Computed values

- 4H-SiC, P–vacancy complex (P_C–V_C), 4H polytype, charge +2, spin 1/2, on the quasi-cubic site of C and the quasi-cubic site of C, about C1 symmetry, nucleus: C with 4 Si at 1.85 to 1.90 Å, 3.68 Å from the atom with the most spin, mean of 2 alike: DFT-HSE06 smallest-magnitude principal component of the carbon-13 HFC tensor 11.2 MHz, intermediate-magnitude principal value of the ¹³C hyperfine tensor 11.3 MHz, A(¹³C) principal value (largest in magnitude) 20.1 MHz, core-polarization contribution to the ¹³C isotropic hyperfine coupling constant -2.60 MHz